DFT results

ZnNaKO2(0 0 1) (space group C2/c), 8.9-Å-thick slab by DFT (LDA) -> calculated electronic band gap 1.6 eV
LiH2N (space group C2/c), 2D sheet, 1-layer by evGW0@r²SCAN (remark: doubtful) -> calculated electronic band gap 6.7 eV
BaIr2Sn2 (space group Fddd), (010) surface, 5.8 Å film by hybrid DFT (HSE06) -> calculated electronic band gap 0.0 eV
Mg2SeI2 (space group R-3m), sheet, 1 layer by r²SCAN+D3(BJ) -> calculated electronic band gap 3.2 eV
In4GaP4As (space group Imm2), (010) surface, 4.1 Å film by DFT (r2SCAN) -> calculated electronic band gap 1.6 eV
ordered NaIn0.5Ga0.5Se2(1 0 0) (space group I-4), 13.4-Å-thick slab by hybrid DFT (HSE06) -> calculated electronic band gap 2.3 eV
BaPdAg2Ga4 (space group R-3m), (10-10) surface, 3.8 Å film by hybrid DFT (HSE06) -> calculated electronic band gap 0.0 eV
Co2AlSi (space group Fm-3m), (110) surface, 3.9 Å film by DFT-PBEsol -> calculated electronic band gap 0.0 eV
LaYMo2O8 (space group I-4m2) by hybrid DFT (HSE06) (remark: doubtful) -> calculated electronic band gap 1.2 eV
SmRh2Si2 (space group Fmmm) by DFT-PBEsol -> calculated electronic band gap 0.0 eV
lapieite (NiCuSbS3), (0 1 0) slab, 7.4-Å-thick slab by hybrid DFT (HSE06) -> calculated electronic band gap 1.1 eV
Pb3Zn2S5 (space group C2/m), (010) surface, 8.2 Å film by vdW-DF2 -> calculated electronic band gap 1.5 eV